{"compound": "beta-Si3N4", "system": "native nitrogen interstitial, charge 0, spin 1/2, about Cs symmetry, nucleus: Si with 4 N at 1.70 to 1.71 Å, 2.81 Å from the atom with the most spin", "method": "DD-PBE0 on HSE06 geometries", "remark": "the isotropic part lacks core polarization", "Si-29 contact hyperfine constant [MHz]": 18.3, "anisotropic part b of the silicon-29 hyperfine interaction (where A∥ = a + 2b) [MHz]": 0.29}
{"compound": "diamond cubic Si", "space_group": "Fd-3m", "system": "Ga on Si's site next to interstitial C, charge 0, spin 1/2, about C2v symmetry, nucleus: Si with 4 Si at 2.35 to 2.36 Å, 8.95 Å from the atom with the most spin, mean of 4 alike", "method": "hybrid DFT (HSE06)", "remark": "rough, as it's sensitive to the k-mesh; the isotropic part lacks core polarization", "Si-29 contact hyperfine constant [MHz]": -4.39, "anisotropic part b of the silicon-29 hyperfine interaction (where A∥ = a + 2b) [MHz]": -0.22}
{"compound": "4H-SiC", "space_group": "P63mc", "system": "interstitial iron, 4H polytype, charge -1, spin 1/2, about C1 symmetry, nucleus: Si with 4 C at 1.78 to 1.90 Å, 3.8 Å from the atom with the most spin", "method": "PBEsol on HSE06 geometries", "remark": "the isotropic part lacks core polarization", "Si-29 contact hyperfine constant [MHz]": -23.2, "anisotropic part b of the silicon-29 hyperfine interaction (where A∥ = a + 2b) [MHz]": -2.30}
{"compound": "α-quartz SiO2", "space_group": "P3221", "system": "lead at the silicon position, charge +1, spin 1/2, about C1 symmetry, nucleus: Si with 4 O at 1.60 to 1.64 Å, 3.79 Å from the atom with the most spin", "method": "hybrid DFT (HSE06)", "remark": "HSE06, which gave the structure, may spread the hole too far; the isotropic part lacks core polarization", "Si-29 contact hyperfine constant [MHz]": 3.50, "anisotropic part b of the silicon-29 hyperfine interaction (where A∥ = a + 2b) [MHz]": -0.39}